{"compound": "unsupported (10-10) film of hexagonal (P-3m1) La2O3, 4 cation layers thick", "system": "hkl for a 3.9 × 3.9 × 6.1 Å cell, 2×1 in-plane cell, +2 HF per face per 48 Å²", "method": "r2SCAN+rVV10", "remark": "not checked against measurements", "mean cation Bader charge QB in cation layer 1 from the surface, averaged over the upper and lower faces [e]": 2.15, "mean cation Bader charge QB in cation layer 2 from the surface, averaged over the upper and lower faces [e]": 2.08}